DFT results

r2SCAN+rVV10 gives the (10-10) surface plane of nickeline (AsNi) (#194) (6.3 Å film) a N(E) within ~0.2 eV of E_F of 0.858 states/eV per atom. PBE gives CoFe2Mn(1 1 0) (#99) (4.0 Å film) a N(E) within ~0.2 eV of E_F of 1.037 states/eV per atom, a spin polarisation near the Fermi level of -53.68 % and a maximum site-projected spin moment of 3.617 Bohr magnetons. WC gives L12 AgPt3(1 1 1) (#221) (4.5 Å film) a N(E) within ~0.2 eV of E_F of 1.269 states/eV per atom. PBE predicts that GeMoSi (#107) has a N(E) within ~0.2 eV of E_F of 0.138 states/eV per atom.